Computed values

Compound  Method  Valence offset (film less substrate) [eV]  Conduction offset (film less substrate) [eV]
Fm-3m RbH(100) on P63/mmc WSe2(0001)  r2SCAN+rVV10 with HSE06 band edges  0.520  3.01